HSE06 + Boltzmann transport with a constant relaxation time run on hexagonal Al2ILa2 in P63/mmc, crystal structure from r2SCAN (remark: the same calculation in r2SCAN missed its lab check on Hall coefficients for a constant mean free path; without dispersion, so weakly bound layers or chains may lie too far apart; the mean Hall coefficient's sign depends on the scattering that is assumed; so anisotropic that a polycrystal's value can lie far from the mean) finished: ordinary RH at 295 K (H ∥ a, low-field limit, negative if electron-like) = 1.20 ×10⁻¹⁰ m³/C, ordinary weak-field Hall coefficient at 295 K with the field along the c axis (negative for electron-like carriers) = -2.86 ×10⁻¹⁰ m³/C, ordinary RH at 295 K (low-field limit, directional average, negative if electron-like) = -0.150 ×10⁻¹⁰ m³/C
optB88-vdW//rev-vdW-DF2 run on cyclo[CH2CH2CH2CH2CHCH](ads) on Mo(110) (remark: the same calculation in rev-vdW-DF2 missed its lab check on binding energies) finished: Gibbs adsorption energy within the harmonic approximation at 200 °C and 10 Pa = -0.37 eV, Gibbs adsorption energy within the harmonic approximation at 300 °C and 10 Pa = -0.09 eV, Gibbs adsorption energy within the harmonic approximation at 400 °C and 10 Pa = 0.18 eV
HSE06 (relaxed in HSE06) run on substitutional F on the O site in amorphous Ga-Zn-O (Ga:Zn = 1:2), replacing O that was bonded to Zn at 1.96, 1.97, 1.99 and 2.00 Å, Fermi energy at the conduction band edge, with respect to ½F2 and ½O2 (remark: a learned potential made the glass; not checked against measurements; one site in one model) finished: E^f (q = +1) = -0.39 eV, E^f (q = -1) = 0.36 eV
r2SCAN+rVV10 run on Y-substituted wurtzite Al0.83Sc0.17N (16.7% cation-site substitution), relaxed lattice parameters and positions (zero stress), one Al32Sc8Y8N48 SQS, no configurational averaging finished: ε⊥^S (static, E ⊥ c) = 10.02, ε33^S (static) = 12.98
HSE06 hybrid DFT run on rutile SnO2 in P42/mnm, Al on Sn's site, charge +1, spin 1, about C1 symmetry, nucleus: Sn with 6 O at 2.03 to 2.23 Å, 2.23 Å from the atom with the most spin finished: Voronoi spin population of the atom = -0.006 electrons, s contribution to the site's PAW-sphere spin magnetisation = -0.003 electrons, l = 1 component of the spin population in the atom's PAW sphere = -0.006 electrons, d-orbital spin population in the atom's PAW sphere = -0.002 electrons, f-projected spin magnetization within the atom's PAW sphere = 0.001 electrons
r2SCAN meta-GGA run on interfacial Al at coincident Cu(111)/Mo(110), 1.11 nm² of interface per solute atom, supercell with 10:8 surface cells, rotation angle 5.3°, in-plane strains in Mo of 0.3% and -1.7% (remark: this method missed its lab check; an idealized interface, with no sites tried inside the Mo; the conductor would break within itself first) finished: solute-induced change in the work of separation per solute atom in the Rice-Wang model, solute on the Mo side after fracture (negative = embrittling) = 0.58 eV, ΔW_sep (solute on the Mo fracture surface) = 0.08 J m⁻²
ωB97M(2)//PBE0-D3(BJ) run on gas-phase reaction La(iPrCp)3 → La(iPrCp)2 + iPrCp (remark: not checked against measurements) finished: bond dissociation enthalpy at 298 K = 434.2 kJ mol⁻¹
PBE0-D3(BJ)//ωB97X-D3(BJ) run on the gas-phase dissociative ionization e⁻ + PH2(iPr) → PH2 + iPr⁺ + 2 e⁻ (remark: not checked against measurements) finished: reaction threshold energy from thermochemistry at 0 K = 10.07 eV
r2SCAN+rVV10 run on Ca/Ti co-substituted wurtzite AlN with cation-site fractions of 4.17% Ca and 4.17% Ti, relaxed lattice parameters and positions (zero stress), one Al44Ca2Ti2N48 SQS, no configurational averaging finished: open-circuit longitudinal sound velocity along the c axis = 10.51 km/s
RPBE on r2SCAN geometries run on amorphous W39Si23N38 with one added Cu atom, optimized from starting points in the largest free-volume pockets, avg. over sites (remark: the same calculation in r2SCAN missed its lab check; a learned potential made the glass; single hops understate the barrier to diffusion) finished: energy barrier of the most facile single hop = 0.83 eV, E_sol at the saddle point of the easiest hop, referenced to bulk Cu = 1.25 eV
r2SCAN ΔSCF on r2SCAN+rVV10 geometries run on a-SiO2 functionalized with OH at 4.1 groups/nm², N atom (in a molecule with no bond to the surface; bonded to 2 C and Ta; accepting an H bond from O) of intact adsorbed Ta(NMe2)5, surface coverage 0.69 nm⁻² (remark: its lab check passed, but had no case like this; one small patch, and a learned potential made the glass; the surface is metastable, as it has a lower form; at best metastable, as a reacted form is lower) finished: binding energy Eb of the nitrogen 1s level with respect to the vacuum level of the surface without adsorbates (calibrated to one measured line) = 403.70 eV
rev-vdW-DF2 run on Bi ad-cluster of 4 atoms on Si(111) with full H termination, one H to each top Si atom, lowest-energy isomer identified, without surface reaction (remark: the same calculation in r2SCAN+rVV10 missed its lab check; rests on an intact structure that is metastable against reacting with the surface) finished: per-atom dissociation energy of the supported cluster into isolated adatoms = 2.14 eV, energy required to detach a single atom from the cluster onto the bare surface as an isolated adatom = 3.54 eV
r2SCAN-D4/SMD//B3LYP-D4 with 12 explicit outer waters run on reaction [TaO(OH)3(H2O)2] + C6H8O7 ⇌ [Ta(C6H6O7)(OH)3(H2O)] + 2 H2O in aqueous solution, ligand, in any protonation state: citrate (remark: not checked against measurements, and ωB97M-V/SMD's mean absolute error on binding constants is 1.8 log units) finished: log Keq at 25 °C = 5.5
HSE06 hybrid DFT run on beta-Si3N4 in P63/m, Cr on Si's site, net spin 3 μB at charge -1 and 4 μB at charge -2 finished: ΔQ in the one-dimensional configuration coordinate diagram (-1/-2) = 1.22 amu^½ Å, ΔR_max between charge states -1 and -2 = 0.13 Å
rev-vdW-DF2 run on reaction Pt(acac)* → Pt* + acac* on Pt(111), acac: acetylacetonate finished: dTS(Pt-O), breaking bond = 3.33 Å, TS imaginary mode frequency with a frozen slab (absolute value) = 68 cm⁻¹, total net Bader charge of the adsorbed species in the TS geometry = -0.21 e, ΔZPE‡ (forward) = -0.06 eV
r2SCAN+SOC + Boltzmann transport with a constant relaxation time run on orthorhombic RuSb in Pnma, r²SCAN geometry, b < a < c setting (remark: the same calculation in r2SCAN missed its lab check on Hall coefficients for a constant mean free path; a component's sign depends on the scattering that is assumed) finished: ordinary RH at 295 K (H ∥ a, low-field limit, negative if electron-like) = 2.18 ×10⁻¹⁰ m³/C, ordinary Hall coefficient R0 at 295 K in a weak field parallel to b (negative for electron-like carriers) = -2.88 ×10⁻¹⁰ m³/C, ordinary weak-field Hall coefficient at 295 K with the field along the c axis (negative for electron-like carriers) = 1.07 ×10⁻¹⁰ m³/C, ordinary RH at 295 K (low-field limit, directional average, negative if electron-like) = 0.123 ×10⁻¹⁰ m³/C
r2SCAN-D4/SMD//B3LYP-D4 run on aqueous cleavage of the Ga-O bond of Ga(OH)2(H2O)-OSn(OH)3 (a cluster model of an oxide of In, Ga, Zn or Sn, such as IGZO or ITO) by OH⁻, 3 additional explicit water molecules, 1 M etchant, hydrolysis (remark: this method missed its lab check; the change with temperature is unreliable; the metal has fewer neighbors than in many solids, so may react far more easily than its film; the metal may hold too few waters; ωB97M-V's barriers on metals are below measured ones; forms with a further bridge, which can be much lower, were left out) finished: base-10 logarithm of the per-bond Eyring rate in s⁻¹ at 80 °C and an etchant concentration of 1 mol L⁻¹ = 9.8
ωB97M-V/SMD//B3LYP-D4 run on aqueous cleavage of the Si-O bond of Si(OH)-O at a bridgehead of the cage Si(OSiH2O)3SiH (a cluster model of SiO2) by acid hydrolysis with H3O⁺, 3 added explicit waters, c(etchant) = 1 mol/L, along the associative path (remark: this method missed its lab check; probably too high, as the hydronium must stay beside the bond) finished: Gibbs free energy of the reactant complex relative to the separated reactants at 25 °C = 41.7 kJ mol⁻¹, ΔG_TS1 referenced to the separate reactants (Si–O bond making and H transfer, T = 25 °C) = 85.8 kJ mol⁻¹, Gibbs free energy of the first intermediate (adduct) relative to the separated reactants at 25 °C = 81.4 kJ mol⁻¹, relative free energy of the second transition structure (H transfer) at 25 °C, with the sum of the isolated reactants set to zero = 89.1 kJ mol⁻¹, relative Gibbs energy of the adduct INT2 (25 °C, separated reactants as zero) = 82.6 kJ mol⁻¹, Gibbs free energy of TS3 (Si-O bond cleavage and H transfer) relative to the separated reactants at 25 °C = 92.7 kJ mol⁻¹
r2SCAN meta-GGA run on CuAl2 in I4/mcm, Mg migration by the vacancy mechanism, on Al's site, paired with a vacancy of Al finished: q_Bader(Mg) at the transition state = 1.58 e, transition-state magnesium magnetic moment = 0.0 μ_B, V_rel (saddle point) = -1.8 Å3, shortest Mg-Cu interatomic distance at the saddle point = 2.62 Å, shortest Mg-Al interatomic distance at the saddle point = 2.87 Å
rev-vdW-DF2 run on bilayer of WSSe (Se-W-S from the bottom) on MoSSe (S-Mo-Se from the bottom) sliding from AbA BcB to AbA CaC stacking, stacking listed bottom to top, anions in uppercase, layers strained to a common in-plane lattice constant (remark: not checked against measurements) finished: unit cell length a = 3.231 Å, electrostatic potential step change (top − bottom, in vacuum) = 79.0 mV, magnitude of ΔP_2D/2 on switching (out-of-plane dipole per unit area) = 0.350 pC/m
rev-vdW-DF2 with HSE06 band edges run on zinc-blende InAs in F-43m, Sn on In's site, with the pure elements as reservoirs (remark: not checked against measurements) finished: formation energy (EF = Eg/2) = 0.03 eV, defect charge state q (EF at midgap) = 1 e
harmonic transition-state theory on optB88-vdW//rev-vdW-DF2 run on CH3OH(a) → CH2OH(a) + H(a) on the Al-terminated (100) face of RuAl (remark: the same calculation in rev-vdW-DF2 missed its lab check on barriers) finished: log10 k_fwd (s⁻¹) at 200 °C = -2.3, log10 k_fwd (s⁻¹) at 300 °C = 0.2, log10 k_fwd (s⁻¹) at 400 °C = 2.0, log10 of the site-normalized backward rate constant in s⁻¹ at unit coverages, 300 °C = -1.7, log₁₀ of the surface reaction probability per collision from the gas phase at 300 °C = -9.4
transition-state theory on rev-vdW-DF2//r2SCAN+rVV10 run on AlN(0001), with OH on three in four of the top Al atoms and H2O on the rest, etch step *Al + *OH + HF(g) + H2O(g) → *Al-F + H2O(g) + H2O(g) (HF turning OH into H2O, with H2O as the proton's relay), 1.00 nm² cell (remark: not checked against measurements; a lower path may exist; other bonds change too; the polar slab has an unscreened field; the products lie above the transition state; the surface is metastable, as it has a lower form) finished: log10 of the rate constant of crossing the barrier in s⁻¹ (from an intermediate, 25 °C) = 0.3, log10 of the rate constant of crossing the barrier in s⁻¹ (from an intermediate, 250 °C) = 5.9, log10 of the rate constant of crossing the barrier in s⁻¹ (from an intermediate, 600 °C) = 8.9
r2SCAN meta-GGA run on amorphous In-Ga-Zn-O (In:Ga:Zn = 2:1:1), O atom (bonded to 3 In; 3.16 Å from the defect) at an O vacancy holding one H (charge -1; as H on metal; the missing O was bonded to 2 In and 1 Ga; nearest metals In at 1.9 Å, Ga at 2.1 Å, In at 2.3 Å, Zn at 2.7 Å and Zn at 3.2 Å) (remark: such values missed their lab check; a learned potential made the glass; it may ionize in a larger cell; metals trap two of the electrons, and in HSE06 such forms are almost never as stable as charge +1) finished: C_Q(¹⁷O) = 5.49 MHz, quadrupole asymmetry parameter η = 0.07